Calculated properties

formula & symmetry & theory & remark & highest optical phonon frequency at Γ [cm⁻¹] \\
\hline
Ge1 Mg1 N2 & I$\bar{4}$2d & PET-OMAD-S (machine-learned potential) & without LO-TO splitting & 726 \\